Sc3Mg2Hf2 (Cmmm)
functional: r2SCAN
number of electrons in occupied 3d states per Sc atom: 1.9
occupied Sc 3d band center relative to the Fermi level: -1.07 eV
number of electrons in occupied 5d states per Hf atom: 3.3
occupied Hf 5d band center relative to the Fermi level: -1.39 eV